First-principles data

nickel monoaluminide (Pm-3m), interstitial F (F_i) diffusion, exposed to F2 at 1 bar, extrapolated from infinite dilution, ignoring compound formation by PBEsol + harmonic transition-state theory on rescaled r2SCAN geometries and vibrations (remark: not checked against measurements) => log₁₀[Φ/(atoms m⁻¹ s⁻¹)] at 100 °C 11.7, log₁₀[Φ/(atoms m⁻¹ s⁻¹)] at 400 °C 14.6, log₁₀[Φ/(atoms m⁻¹ s⁻¹)] at 800 °C 16.1
amorphous In-Ga-Zn-O (In:Ga:Zn = 3:1:2), O atom (bonded to 3 In and 1 Ga at 1.90 to 2.38 Å), quenched structure 2, no defects by LAK on r2SCAN geometries (remark: such values missed their lab check; a learned potential made the glass; the sign means little, as η is near 1) => ¹⁷O QCC (C_Q) -3.12 MHz
dissociation of adsorbed CHNH2 into CNH2* and H* on Al-terminated Al3Ti(110) by harmonic transition-state theory on rev-vdW-DF2 (remark: this method missed its lab check on barriers) => log10 k_fwd (s⁻¹) at 200 °C 8.6, log10 k_fwd (s⁻¹) at 300 °C 9.4, log10 k_fwd (s⁻¹) at 400 °C 10.0, log10 of the reverse reaction rate per site in s⁻¹ at unit coverages and 300 °C 9.6
fluorinated wz-ZnO(0001) (5.6 μ-F/nm²) + 0.9 adsorbed HF/nm², reaction HF(g) → HF(surface, split or whole), surface unit cell of 1.08 nm² by r2SCAN+rVV10 (remark: not checked against measurements; a rebuilt layer, which a real surface needn't reach; the polar slab has an unscreened field) => coverage-averaged reaction energy, 0 → this coverage -1.82 eV
one Ga atom on a free-standing h-BN sheet, one layer thick, with a 21.8° grain boundary built from 5-7 dislocation cores with B-B bonds by HSE06+rVV10 on r2SCAN+rVV10 geometries (remark: not checked against measurements) => Eb(top→bottom) through the sheet, referenced to the landing site 4.72 eV, ΔE‡ for upward passage through the sheet, relative to the landing site on the lower face 4.45 eV
wurtzite AlN with Be on 16.7% of the cation sites and Ge on 16.7% of the cation sites, stress-free, one quasi-random Al32Be8Ge8N48 cell by HSE (remark: the same calculation in r2SCAN+rVV10 missed its lab check) => electromechanical coupling coefficient k_t² 4.0 %
a-SiOC (9 at.% C, H-free, Si42C10O64 supercell), reaction Si-O + HF → Si-F + H-O of one molecule with one Si-O bond, attack at the Si of one SiO3C1 unit, 1.6 Å bond taken as typical, leaving O shared by 2 Si with a bridging angle of 131° by transition-state theory on r2SCAN+rVV10 (remark: not checked against measurements; the glass is a bond-switching model; the attacked bond doesn't fully break; a higher saddle may lie on the way; no tunnelling or back reaction) => log₁₀(k0/s⁻¹) at 25 °C, with the zero-point term absorbed into the prefactor k0 11.7, log10 of the rate constant in s⁻¹ from the pre-reaction complex at 400 °C 0.4, log₁₀ k_eff (effective rate per bond in s⁻¹, equilibrium with 1 bar gas, 400 °C) -3.1, log₁₀(k0/s⁻¹) at 400 °C, with the zero-point term absorbed into the prefactor k0 11.4, log10 of the rate constant in s⁻¹ from the pre-reaction complex at 900 °C 5.0, log₁₀ k_eff (effective rate per bond in s⁻¹, equilibrium with 1 bar gas, 900 °C) 0.5
gaseous CrOF4, name: tetrafluorooxochromium by B2GP-PLYP-D3(BJ)//ωB97X-D3(BJ) (remark: not checked against measurements; the double hybrid and the other functionals disagree) => adiabatic ionization energy (rearranged cation) 14.81 eV
reaction MoCl4(g) + e⁻ → MoCl3(g) + Cl⁻(g) by ωB97M-V//ωB97X-D3(BJ) (remark: not checked against measurements) => thermodynamic threshold (T = 0 K) -0.28 eV
nearest-neighbor Cl_S–Cl_S pair on opposite sides of a free-standing 2H-MoS2 monolayer by dielectric-dependent range-separated hybrid r2SCAN (remark: such values missed their lab check) => (2+/+) double donor level above the valence band 0.62 eV, (2+/+) double donor level below the conduction band 2.13 eV, (+2/+1) charge transition level relative to the vacuum level -6.04 eV, (+/0) donor level above the valence band 1.53 eV, donor ionization energy (+/0) 1.22 eV, (+1/0) charge transition level relative to the vacuum level -5.12 eV
the reaction RhCl(PF3)* → RhCl* + PF3* on Rh(111) by r2SCAN+rVV10//rev-vdW-DF2 (remark: the same calculation in rev-vdW-DF2 missed its lab check; the slab's lower magnetic state isn't used) => intrinsic activation energy of the surface step, from the adsorbed reactant 0.50 eV
2,2,6,6-tetramethyl-3,5-heptanedione (enol) adsorbed on amorphous SiO2 with 4.1 F per nm², adsorbed as the whole molecule, 0.69 per square nanometre by r2SCAN+rVV10 (remark: one small patch, and a learned potential made the glass; the surface is metastable, as it has a lower form) => shortest non-bonded adsorbate H to surface O distance 2.40 Å, largest adsorption-induced change in C-C bond length 0.013 Å
low-density a-InGaZnO4 (ρ = 4.75 g/cm³), In atom (with a share of the trapped electrons; neighbours O at 2.17, 2.30 and 2.51 Å; nearest metal Zn at 3.14 Å; 3.22 Å from the defect) at an O vacancy holding one H (charge -1; as H on metal; the missing O was bonded to 2 In, 1 Ga and 1 Zn; nearest metals Zn at 2.1 Å, Ga at 2.2 Å, In at 2.6 Å, Ga at 3.2 Å and In at 3.2 Å) by r²SCAN (remark: not checked against measurements; a learned potential made the glass; it may ionize in a larger cell; metals trap two of the electrons, and in HSE06 such forms are almost never as stable as charge +1; includes a lasting rearrangement of the glass; without the cell's charged background, about 0.2 eV higher per unit of positive charge; with the core hole its sign may differ) => In 1s XPS binding energy shift (initial-state approximation) referenced to the mean of all In sites in the defect-free film -0.43 eV, In 1s binding energy shift in the initial-state approximation, relative to the same atom without the defect -0.41 eV
Ti2CN (I4_1/amd), vacancy-mediated Mo diffusion, alloy with ordered site occupancy, diffusing atom at a Ti lattice site, forming a pair with a missing Ti atom by r²SCAN (remark: this method missed its lab check; diffusion in real samples may be far faster) => activation energy for diffusion including the vacancy formation energy relative to bulk titanium 9.94 eV
As-substituted 2H-WS2 (P63/mmc, 1.56% of S replaced, N_As = 5.7×10²⁰ cm⁻³), bulk layered structure, periodically repeated neutral impurities, r2SCAN+rVV10 lattice of the pure host, spin-orbit coupling not included by HSE06 on r2SCAN+rVV10 geometries (remark: not checked against measurements) => energy of the conduction valley at 0.25 of the way from K to H relative to the band edge (undoped host) 0.119 eV, change on doping in the energy of the conduction valley at 0.25 of the way from K to H relative to the band edge 0.013 eV
CH3CHCH2* -> CH3CHCH* + H* on RhSi(011) with the MnP structure, Si-terminated, in the b < a < c setting by harmonic transition-state theory on rev-vdW-DF2 (remark: this method missed its lab check on barriers) => log10 k_fwd (s⁻¹) at 200 °C 5.3, log10 k_fwd (s⁻¹) at 300 °C 6.6, log10 k_fwd (s⁻¹) at 400 °C 7.6, log10 of the reverse reaction rate per site in s⁻¹ at unit coverages and 300 °C 6.4, log10 of the reaction probability per incident gas molecule at 300 °C -3.3
hexagonal lanthanum(III) oxide (P-3m1), interstitial Ta atom (Ta_i) by HSE => distance between Ta and its nearest neighbor O in the +5 charge state 1.98 Å, distance between Ta and its nearest neighbor O in the +3 charge state 2.18 Å, distance between Ta and its nearest neighbor O in the +2 charge state 2.21 Å, distance between Ta and its nearest neighbor O in the +1 charge state 2.24 Å
amorphous In-Ga oxide (In:Ga = 2:1), O atom (neighbours Ga at 2.00 Å (which has 5 O), In at 2.09 Å (5 O), In at 2.16 Å (6 O), In at 2.44 Å (7 O)), defect-free, quenched sample 2 by r²SCAN (remark: not checked against measurements; a learned potential made the glass) => O 1s XPS binding energy shift (initial-state approximation) referenced to the mean of all O sites in the defect-free film -0.43 eV
CaZnSn (P63mc), r2SCAN structure by HSE06 + Boltzmann transport with a constant mean free path (remark: not checked against measurements) => orbital MR (B ⊥ I, Bλ = 100 T nm, three-axis average) 2.2 %, orbital MR (B ⊥ I, Bλ = 1000 T nm, three-axis average) 130 %, three-axis-averaged longitudinal orbital magnetoresistance at Bλ = 100 T·nm 0.30 %, three-axis-averaged longitudinal orbital magnetoresistance at Bλ = 1000 T·nm 6.6 %
zinc-blende gallium monoarsenide, Pt-for-Ga substitution (Pt_Ga), net magnetization 0 μB (q = -1), 1 μB (q = -2) by HISS + one-dimensional multiphonon theory with HSE06 coupling (remark: the spin is unsure; a lower electronic state was found; the carrier changes its orbital on the way; such values missed their lab check badly, and real capture can be far faster) => σn (direct multiphonon, 300 K, q = -1) 1.7e-18 cm²
gas-phase reaction GaCl2(NEt2) → GaCl2 + NEt2 by PBE0-D3(BJ) (remark: not checked against measurements) => BDE_298 290.7 kJ/mol, entropy change of the reaction at 298 K and 1 bar 189 J/(mol K)
isolated neutral B–Si diatomic system, most stable electronic state found, E = 0 for the dissociated atoms by scalar-relativistic LDA (remark: not checked against measurements) => energy relative to the separated atoms at R = 1.3 Å 3.064 eV, energy relative to the separated atoms at R = 1.4 Å 0.112 eV, energy relative to the separated atoms at R = 1.5 Å -1.730 eV, energy relative to the separated atoms at R = 1.6 Å -2.966 eV
Bi diffusion in bulk fcc Cu by r²SCAN (remark: this method missed its lab check) => sum of migration energy and any defect formation energy 1.46 eV
the aqueous reaction H2O + Si(OH)2(OSiH3)2 → SiH3(OH) + Si(OH)3(OSiH3), undissociated molecules at 1 mol/L in pure water, no explicit solvent by ωB97M-V/C-PCM//B3LYP-D4 (remark: checked against only a few measurements) => free energy of reaction ΔGr (T = 25 °C) 6.6 kJ/mol
the aqueous conversion of [CeF(OH)(H2O)6]⁺ (dodecahedral, doublet) to [CeF(OH)(H2O)5]⁺ (capped trigonal prismatic, doublet), balanced by liquid water by ωB97M-V/SMD//B3LYP-D4 with 12 explicit outer waters and a learned potential's vibrations (remark: not checked against measurements; unsure by about 10 kJ/mol) => standard Gibbs energy change (ΔG°, 25 °C) 9.0 kJ/mol
monoclinic HfO2 (P21/c), La on Hf's site next to interstitial H, charge -1, spin 1/2, about C1 symmetry, nucleus: Hf with 7 O at 2.07 to 2.27 Å, 3.15 Å from the atom with the most spin by PBEsol on HSE06 geometries (remark: hardly checked against measurements for such a metal; this charge is never the stable one; the orbital term is left out, and may be large; the isotropic part lacks core polarization) => isotropic hyperfine coupling constant of ¹⁷⁷Hf -11.5 MHz, axial part (A∥ − A_iso)/2 of the ¹⁷⁷Hf hyperfine tensor 6.13 MHz
solid Ta(acac)(OMe)4, molecular crystal, space group Pbca, 8 formula units per primitive cell by rev-vdW-DF2 => density 2.153 g/cc, shortest of the three unit-cell edge lengths 7.315 Å, middle lattice constant 14.218 Å, longest unit-cell edge 23.978 Å
aqueous conversion of [Ce(H3SiO4)(OH)(H2O)6]⁺ (square antiprismatic, doublet, ligand bound by 1 O, protonated at O ×3) to [Ce(H3SiO4)(OH)(H2O)5]⁺ (capped trigonal prismatic, doublet, ligand bound by 1 O, protonated at O ×3), balanced by liquid water; ligand, in any protonation state: silicate by LC-ωPBE-D3(BJ)/SMD//B3LYP-D4 with no outer waters (remark: not checked against measurements) => standard Gibbs energy change (ΔG°, 25 °C) 4.4 kJ/mol
hydrogenated amorphous silicon carbide (SiC:H) with 42% H (modelled as Si40C44H60), one CH4 molecule, at one cell's lowest site, centred 1.65 Å from the nearest atom of the undisturbed glass, closest contact H to H 1.92 Å, at rest by r2SCAN+rVV10 (remark: the glass is a bond-switching model) => guest harm. vib. freq. (7th highest, glass fixed) 1330 cm-1, guest harm. vib. freq. (8th highest, glass fixed) 1330 cm-1, guest harm. vib. freq. (9th highest, glass fixed) 1320 cm-1, guest harm. vib. freq. (10th highest, glass fixed) 510 cm-1, guest harm. vib. freq. (11th highest, glass fixed) 340 cm-1, guest harm. vib. freq. (12th highest, glass fixed) 310 cm-1
gas-phase reaction Al(N(CH3)2)3 → Al(CH3NCH2)(N(CH3)2)2 + H by RPBE//PBE0-D3(BJ) (remark: not checked against measurements) => ΔrH(298 K) 346.9 kJ/mol
the reaction Ru(CH2CHCH2)2* + O* → Ru(CH2CHCH2)* + CH2CHCH2O* on Ru(0001) by r2SCAN+rVV10//rev-vdW-DF2 (remark: this method puts whole depositions too far uphill) => ΔE_rxn (species adsorbed separately) 1.01 eV
β-Si3N4 (0001) facet functionalized with NH2 at 6.0/nm² and NH at 6.0/nm², O atom (in C3H9HfO3; bonded to C and Hf; one of 3 alike) of the adsorbed product of the step N-H* + Hf(OMe)4 → N-Hf(OMe)3* + MeOH, 0.67 nm⁻² coverage by r2SCAN+rVV10 (remark: the product may have lower forms) => length of the O–C bond 1.39 Å, length of the O–Hf bond 2.04 Å, z coordinate relative to the highest non-hydrogen atom of the slab without adsorbate 1.8 Å